Computed values

r2SCAN with semicore states run on amorphous ternary oxide containing indium and gallium in a mole ratio of 1 to 2, Ga atom (bonded to 4 O at 1.78 to 1.97 Å), pristine, quenched model 8 (remark: such values missed their lab check; a learned potential made the glass) finished: NQCC C_Q for Ga-71 = -32.0 MHz
HSE06 on r2SCAN geometries run on amorphous ternary oxide containing gallium and zinc in a mole ratio of 2 to 1, Ga atom (with a share of the trapped electrons; neighbours O at 1.85, 1.90 and 1.94 Å; H at 1.94 Å; nearest metal Ga at 2.45 Å; 1.68 Å from the defect) at an O vacancy holding one H (charge -1; as H on metal; the missing O was bonded to 3 Ga; nearest metals Ga at 1.7 Å, Ga at 1.8 Å, Ga at 2.2 Å, Zn at 2.9 Å and Ga at 3.1 Å) (remark: such values missed their lab check; a learned potential made the glass; metals trap two of the electrons) finished: NQCC C_Q for Ga-71 = -24.4 MHz, quadrupole asymmetry parameter η = 0.44
HSE06 on r2SCAN geometries run on amorphous Ga2O3, Ga atom (bonded to 5 O; 3.84 Å from the defect) at interstitial H (charge -1; as H on metal; nearest metals Ga at 1.5 Å, Ga at 2.6 Å, Ga at 2.6 Å, Ga at 2.7 Å and Ga at 3.4 Å) (remark: such values missed their lab check; a learned potential made the glass; usually not the lowest form at this charge) finished: NQCC C_Q for Ga-71 = 23.9 MHz
r²SCAN run on amorphous InGaZnO_x (In/Ga/Zn molar ratio 1/3/2), Ga atom (bonded to 4 O; 3.73 Å from the defect) at an O vacancy (charge 0; the missing O was bonded to 2 Ga and 1 Zn; nearest metals Ga at 1.5 Å, Ga at 1.5 Å, Zn at 2.0 Å, Ga at 2.9 Å and Zn at 3.5 Å) (remark: such values missed their lab check; a learned potential made the glass) finished: NQCC C_Q for Ga-71 = 7.8 MHz, quadrupole asymmetry parameter η = 0.19
r2SCAN with semicore states run on amorphous Ga-Zn oxide (Ga:Zn = 1:2), Ga atom (bonded to 4 O at 1.83 to 1.92 Å), defect-free, quenched sample 7 (remark: such values missed their lab check; a learned potential made the glass) finished: NQCC C_Q for Ga-71 = 17.6 MHz
HSE06 on r2SCAN geometries run on amorphous ternary oxide containing gallium and zinc in a mole ratio of 1 to 5, Ga atom (bonded to 4 O; 3.45 Å from the defect) at interstitial H (charge -1; as a hydroxyl; nearest metals Zn at 2.3 Å, Zn at 2.5 Å, Zn at 2.8 Å, Zn at 3.0 Å and Zn at 3.4 Å) (remark: such values missed their lab check; a learned potential made the glass; metals trap two of the electrons, and in HSE06 such forms are almost never as stable as charge +1; includes a lasting rearrangement of the glass; the sign means little, as η is near 1) finished: NQCC C_Q for Ga-71 = -11.5 MHz
LAK on r2SCAN geometries run on amorphous InGaZnO_x (In/Ga/Zn molar ratio 2/3/1), Ga atom (bonded to 4 O and 1 H; to 4 O without the defect; 1.97 Å from the defect) at interstitial H (charge -1; as H on metal; nearest metals Ga at 1.9 Å, Ga at 2.0 Å, In at 2.0 Å, Zn at 2.6 Å and In at 3.3 Å) (remark: such values missed their lab check; a learned potential made the glass; usually not the lowest form at this charge) finished: NQCC C_Q for Ga-71 = 24.6 MHz
r²SCAN run on amorphous InGaZnO_x (In/Ga/Zn molar ratio 1/4/1), Ga atom (bonded to 4 O; 3.49 Å from the defect) at an O vacancy holding one H (charge -1; as H on metal; the missing O was bonded to 1 In and 2 Ga; nearest metals In at 1.8 Å, Ga at 1.8 Å, Ga at 2.4 Å, Ga at 3.2 Å and Ga at 3.3 Å) (remark: such values missed their lab check; a learned potential made the glass; metals trap two of the electrons, and in HSE06 such forms are almost never as stable as charge +1) finished: NQCC C_Q for Ga-71 = 14.6 MHz, quadrupole asymmetry parameter η = 0.50
LAK on r2SCAN geometries run on amorphous In-Ga oxide (In:Ga = 2:1), Ga atom (bonded to 4 O; 3.95 Å from the defect) at an O vacancy holding one H (charge +1; as H on metal; the missing O was bonded to 4 In; nearest metals In at 2.1 Å, In at 2.1 Å, In at 2.4 Å, In at 2.5 Å and Ga at 3.4 Å) (remark: such values missed their lab check; a learned potential made the glass) finished: NQCC C_Q for Ga-71 = -23.9 MHz
LAK on r2SCAN geometries run on amorphous ternary oxide containing indium and gallium in a mole ratio of 1 to 5, Ga atom (bonded to 4 O at 1.77 to 1.86 Å), pristine, quenched model 6 (remark: such values missed their lab check; a learned potential made the glass) finished: NQCC C_Q for Ga-71 = -15.0 MHz
r2SCAN with semicore states run on amorphous ternary oxide containing gallium and zinc in a mole ratio of 5 to 1, Ga atom (bonded to 4 O at 1.81 to 1.86 Å) (the lower in coupling of 2 such), pristine, quenched model 4 (remark: such values missed their lab check; a learned potential made the glass) finished: NQCC C_Q for Ga-71 = -23.6 MHz
r²SCAN run on amorphous InGaZnO₄ generated with a cooling rate of 3 K/ps, Ga atom (bonded to 4 O; 3.81 Å from the defect) at an O vacancy (charge +2; the missing O was bonded to 1 In and 1 Ga; nearest metals In at 2.3 Å, Zn at 2.9 Å, Ga at 3.1 Å, In at 3.2 Å and In at 3.3 Å) (remark: such values missed their lab check; a learned potential made the glass; includes a lasting rearrangement of the glass; the sign means little, as η is near 1) finished: NQCC C_Q for Ga-71 = 13.5 MHz, quadrupole asymmetry parameter η = 0.93
HSE06 on r2SCAN geometries run on amorphous Ga-Zn oxide (Ga:Zn = 1:1), Ga atom (bonded to 4 O; 3.76 Å from the defect) at interstitial H (charge -1; as a hydroxyl; nearest metals Zn at 2.4 Å, Zn at 2.4 Å, Zn at 2.6 Å, Zn at 2.7 Å and Zn at 3.2 Å) (remark: such values missed their lab check; a learned potential made the glass; metals trap two of the electrons; includes a lasting rearrangement of the glass) finished: NQCC C_Q for Ga-71 = 27.8 MHz
r2SCAN with semicore states run on amorphous InGaZnO_x (In/Ga/Zn molar ratio 3/2/1), Ga atom (bonded to 5 O at 1.84 to 2.13 Å), pristine, quenched model 3 (remark: such values missed their lab check; a learned potential made the glass) finished: NQCC C_Q for Ga-71 = -27.7 MHz
r²SCAN run on amorphous ternary oxide containing indium and gallium in a mole ratio of 1 to 1, Ga atom (bonded to 4 O; 3.78 Å from the defect) at interstitial H (charge -1; as H on metal; nearest metals Ga at 1.5 Å, In at 2.3 Å, Ga at 3.2 Å, In at 3.3 Å and Ga at 3.3 Å) (remark: such values missed their lab check; a learned potential made the glass; usually not the lowest form at this charge) finished: NQCC C_Q for Ga-71 = -9.6 MHz, quadrupole asymmetry parameter η = 0.47
HSE06 on r2SCAN geometries run on amorphous InGaZnO_x (In/Ga/Zn molar ratio 1/2/1), Ga atom (bonded to 4 O; to 5 O without the defect; 3.63 Å from the defect) at an O vacancy with one H 3.3 Å away (charge -1; as H on metal; the missing O was bonded to 2 Ga and 1 Zn; the metals nearest to the vacant site are In at 1.5 Å, Ga at 1.8 Å, Zn at 2.1 Å, In at 3.2 Å and Ga at 3.3 Å) (remark: such values missed their lab check; a learned potential made the glass; metals trap two of the electrons, and in HSE06 such forms are almost never as stable as charge +1) finished: NQCC C_Q for Ga-71 = 16.2 MHz
r²SCAN run on amorphous InGaZnO_x (In/Ga/Zn molar ratio 1/1/2), Ga atom (bonded to 4 O; 3.71 Å from the defect) at an O vacancy with one H 2.1 Å away (charge -1; as H on metal; the missing O was bonded to 1 Ga and 3 Zn; the metals nearest to the vacant site are Ga at 1.5 Å, Zn at 1.7 Å, Zn at 1.8 Å, Zn at 2.0 Å and Zn at 3.3 Å) (remark: such values missed their lab check; a learned potential made the glass; it may ionize in a larger cell; metals trap two of the electrons, and in HSE06 such forms are almost never as stable as charge +1) finished: NQCC C_Q for Ga-71 = 23.6 MHz, quadrupole asymmetry parameter η = 0.41